DFT results

Compound  Symmetry  Case  Theory  Remark  Result
O-deficient, Dy-doped monoclinic HfO2 (P21/c), 18.8% of cation sites holding Dy and 4.69% of O sites empty for charge neutrality  -  no applied stress, one SQS realization with cell contents Hf26Dy6O61  DFT-r2SCAN  not checked against measurements  short lattice constant of the pseudocubic cell 5.192 Å; intermediate edge length of the pseudocubic cell 5.213 Å; longest pseudocubic lattice constant 5.337 Å
amorphous indium gallium zinc oxide with an atomic ratio of In:Ga:Zn = 2:1:1  -  O atom (neighbours Ga at 1.87 Å (which has 5 O), Ga at 1.89 Å (4 O), In at 2.12 Å (5 O)), non-defective cell, melt-quench realization 2  LAK ΔSCF on r²SCAN geometries  not checked against measurements; a learned potential made the glass  EB(O 1s) − ⟨EB(O 1s, defect-free film)⟩ 0.26 eV
polar orthorhombic ZrO2 (space group 29) with a cation-site Sn fraction of 6.25%  -  no applied stress, one SQS realization with cell contents Zr30Sn2O64  DFT-PBEsol  not checked against measurements  Hill-averaged bulk modulus 193 GPa; shear modulus (Voigt–Reuss–Hill average) 100 GPa
gas-phase reaction InH2(vinyl) → InH + C2H4  -  -  CCSD(T)//PBE0-D3(BJ)  not checked against measurements  one-step activation enthalpy at 298 K 217.4 kJ/mol
gaseous Ti(SH)2⁻  -  doublet, anion of: bis(sulfanyl)titanium  B2GP-PLYP-D3(BJ)//ωB97X-D3(BJ)  a ground state's spin is unsure; spin-contaminated  relative electronic energy of the quartet state (doublet = 0) 0.09 eV
Os4La7C9  #12  r2SCAN-relaxed structure, b < c < a  DFT-PBEsol  -  mean Fermi velocity vF 1.88 ×10⁵ m/s
Si-I  -  Ni at an interstitial site complexed with a substitutional Zn dopant, net spin moment: 2 μB for charge 0, 1 μB for charge -1  HISS  the spin is unsure; such barriers missed their lab check, and real ones can be far lower  activation barrier for capture of an electron at charge 0, Marcus model 0.68 eV; Marcus barrier height for hole trapping at the defect with charge -1 0.61 eV
monoclinic HfO2  -  Hf-site B, charge state -1  DFT-r2SCAN  such values missed their lab check, which had only other elements; the frozen core may make Hf's shifts 10 to 20% too large  ΔEB(Hf 4f) w.r.t. perfect bulk (initial-state approx., 1 atom, 3.0 Å from defect center) 0.07 eV; initial-state Hf 4f ΔBE referenced to the defect-free host (1 atom, distance to defect center 3.3 Å, algebraic minimum over 2 nonequivalent sites at that distance) -0.11 eV; Hf 4f BE shift vs. defect-free bulk in the initial-state approximation (single atom 3.3 Å from the defect centre, higher-valued of 2 environments at this distance) -0.02 eV; ΔEB(Hf 4f) w.r.t. perfect bulk (initial-state approx., 1 atom, 3.4 Å from defect center) -0.03 eV; ΔEB(Hf 4f) w.r.t. perfect bulk (initial-state approx., 1 atom, 3.6 Å from defect center) -0.37 eV; ΔEB(Hf 4f) w.r.t. perfect bulk (initial-state approx., 1 atom, 3.8 Å from defect center) -0.43 eV